Compound, System, Theory, Result
first transition state in the aqueous oxidation of the Ge-Si bond of Ge(SiH3)2(OH)-SiH3 (a cluster model of SiGe) by ClO⁻, "3 further explicit waters, etchant at 1 mol/L, multistep oxidation; at this point: Si-O forms", ωB97M-V/SMD//B3LYP-D4, Wiberg bond index (WBI) for the Ge-Si bond to the departing group 0.94; IAO net charge q(Ge) of the central atom 0.30 e; charge of the departing Si atom in the intrinsic atomic orbital basis 0.46 e
first-formed intermediate in the aqueous reaction of NH2O⁻ with the SiGe model cluster Ge(OH)3-SiH3 that breaks the germanium–silicon bond, "3 further explicit waters, etchant at 1 mol/L, associative path; at this point: adduct", ωB97M-V/SMD//B3LYP-D4, Wiberg bond index (WBI) for the Ge-Si bond to the departing group 0.89; IAO net charge q(Ge) of the central atom 1.30 e; charge of the departing Si atom in the intrinsic atomic orbital basis 0.36 e
"first transition state in the aqueous oxidation of the Ge-Si bond of Ge(OH)-Si at a corner of a ten-atom cage cut from silicon and capped with H, as on a (111) face, with Si elsewhere (a cluster model of SiGe) by H2O2", "3 further explicit waters, etchant at 1 mol/L, multistep oxidation; at this point: Si-O forms and 3 H transfers", ωB97M-V/SMD//B3LYP-D4, Wiberg bond index (WBI) for the Ge-Si bond to the departing group 0.90; IAO net charge q(Ge) of the central atom 0.25 e; charge of the departing Si atom in the intrinsic atomic orbital basis 0.57 e
transition state in the aqueous oxidation of the Ge-Si bond of GeH3-SiH3 (a cluster model of SiGe) by H2SO5, "3 further explicit waters, etchant at 1 mol/L, its parts already together, one-step oxidation; at this point: Ge-O forms, Si-O forms, Ge-Si breaks, O-O breaks and 2 H transfers", ωB97M-V/SMD//B3LYP-D4, Wiberg bond index (WBI) for the Ge-Si bond to the departing group 0.76; IAO net charge q(Ge) of the central atom 0.18 e; charge of the departing Si atom in the intrinsic atomic orbital basis 0.63 e; bond order (Wiberg) of the nascent Ge–O bond 0.14